* rhombohedral Zr6Ti12O [R-3m, No. 166]: HSE06 density of states within about 0.4 eV of the Fermi level 0.689 states/eV per atom